First-principles data

According to r2SCAN, ScInNb2O8 (P2_1) (SL with (m, n) = (2, 2)) has a volume per atom of 11.9 Å3/atom.
According to SevenNet-l3i5 (machine-learned potential), LaYZn2As2O2 (P4mm) (SL with (m, n) = (1, 1)) has a formation enthalpy of -1.85 eV per atom.
According to PBEsol, LaYCo2Bi4 (P4/nmm) (SL with (m, n) = (2, 2)) has a calculated density of 10.20 g/cm³, an average nearest-neighbor distance of 2.891 angstrom, a length of lattice vector a of 4.494 angstrom, a c of 19.05 angstrom, an average nearest-neighbor distance around La (CN = 13) of 3.351 angstrom and an average nearest-neighbor distance around Y (CN = 13) of 3.244 angstrom.
According to HISS, Hf2Zr2MnFe3 (P4/mmm) (SL with (m, n) = (4, 4)) (remark: doubtful: the cell isn't fully relaxed) has a theoretical band gap Eg of 0.00 eV.
At the MACE-MPA-0 (machine-learned potential) level, Cr2Mn3In (P4/mmm) shows a formation enthalpy of 0.09 eV per atom.
At the BLYP level, Ba4Pt2AuZn (P-6m2) shows a density of states within about 0.4 eV of the Fermi energy of 0.632 states/eV per atom.
According to r2SCAN, Ca2Co3Pb (R-3m) has a magnetic moment of 0.71 μB/atom.
At the PET-OMat-S (machine-learned potential) level, Zn2C3 (C2/m) (remark: doubtful) shows a Debye temperature from elastic wave velocities of 417.0 K.
At the rev-vdW-DF2 level, a sheet of Ge2SeTe (two layers, parallel, Se over a deeper Ge) shows a binding energy per unit area between the two layers of 0.419 J m⁻².
At the BEEF-vdW level, HfZrSn2S8 (P2/m) (SL with (m, n) = (1, 1)) shows a theoretical band gap Eg of 0.19 eV.
At the PBEsol level, IrPtAl2 (R-3m) (SL with (m, n) = (4, 4)) shows a formation enthalpy of -0.92 eV per atom.
According to PBEsol, HfTe2 (P63mc) has a calculated density of 8.197 g/cm³, an average nearest-neighbor distance of 2.861 angstrom, a length of lattice vector a of 3.867 angstrom, a c of 13.57 angstrom and an average nearest-neighbor distance around Hf (CN = 6) of 2.862 angstrom.
According to r2SCAN, NaAgCu2Zr2S6 (C2/m) (SL with (m, n) = (2, 2)) has a theoretical band gap Eg of 0.78 eV.
At the WC level, Mg4Y6AlZn (P2/m) (1 + 1 superlattice) shows a density of states within about 0.4 eV of the Fermi energy of 0.947 states/eV per atom.
At the PBEsol level, Zr2Ge (I4/mcm) shows a bulk modulus K of 130 GPa.
According to HSE06, NaTmSe2 (R-3m) has a magnetic moment of 0.50 μB/atom.